Task: estimate the rev-vdW-DF2 result for the reaction SiH2Cl* → SiHCl* + H* on Si-terminated TiSi(210) (axes b < c < a) (remark: this method missed its lab check).
Answer: activation barrier relative to the adsorbed reactant 0.33 eV

Task: estimate the ωB97M-V//ωB97X-D3(BJ) result for the gas-phase ion-pair formation e⁻ + MeN=CH2 → CH3NCH⁺ + H⁻ + e⁻ (parent molecule: N-methylmethanimine) (remark: not checked against measurements).
Answer: thermochemical threshold E$_{th}$(0 K) 9.59 eV

Q: What does r2SCAN-D4//ωB97X-D3(BJ) give for the gas-phase dissociative ionization e⁻ + FeCpH → FeH⁺ + Cp + 2 e⁻ (remark: not checked against measurements)?
A: The thermochemical threshold E$_{th}$(0 K) is 11.36 eV.

Q: What does DFT (r2SCAN) give for F at the O position in sinoite (Si$_{2}$N$_{2}$O) (charge +1, atom: N with 3 Si at 1.68 to 1.75 Å, 2.7 Å from the defect)?
A: The N Bader charge q (ground state) is -2.30 e and the change in N Bader charge relative to the perfect crystal is 0.01 e.